First-principles data

Within ωB97M-V//ωB97X-D3(BJ), the reactant complex of the gas-phase reaction Si(CH3)2(N(CH3)2)2 + Si(OH)(OSiH3)3 → Si(CH3)2(N(CH3)2)(OSi(OSiH3)3) + HN(CH3)2 (singlet; second reactant: a molecular model of a lone silanol; surface modeled: silica) (remark: not checked against measurements) is found to have an enthalpy at 298 K with respect to the infinitely separated reactants of -51.1 kJ mol⁻¹.
Within r2SCAN-D4//ωB97X-D3(BJ), an intermediate of the gas-phase reaction Ru(C2H5)Cp(CO)2 + cyclo[CH2SiH2CH2SiH2] → Ru(CH2SiH2CH2SiH2CH2CH3)Cp(CO)2 (singlet, whose only reacting bonds are the old Ru-C and the new Ru-C; second reactant: a molecular model of a carbosilane ring of two Si; surface modeled: a low-k organosilicate) (remark: not checked against measurements) is found to have an enthalpy at 298 K with respect to the infinitely separated reactants of 159.0 kJ mol⁻¹.
a reaction intermediate along the gas-phase insertion pathway from SiHCl3 and SiH2 to SiH3SiCl3 (singlet, with both the old and the new bonds) was studied in PBE0-D3(BJ)//ωB97X-D3(BJ) (remark: not checked against measurements), where its enthalpy at 298 K with respect to the infinitely separated reactants equals -98.3 kJ mol⁻¹.
an intermediate of the gas-phase ligand exchange MoH2Cp2 + AlCl3 → MoH2CpCl + AlCpCl2 (singlet, with both the old and the new bonds) was studied in PBE0-D3(BJ)//ωB97X-D3(BJ) (remark: not checked against measurements), where its enthalpy at 298 K with respect to the infinitely separated reactants equals 19.9 kJ mol⁻¹.